Computed values

LDA predicts that VSiGe (space group P3_212, no. 153) (remark: doubtful: it includes the strain energy of another functional's geometry) has an energy of mixing from VGe2 and VSi2 in the P6222 structure of 29.39 meV/atom.